PtAgF6 (C2/c, #15) by DFT-r2SCAN → ΔE_hull 8 meV/atom, E_coh per atom 3.20 eV per atom, ρ_calc 6.41 g cm⁻³, formation enthalpy with spin-orbit coupling -1.492 eV per atom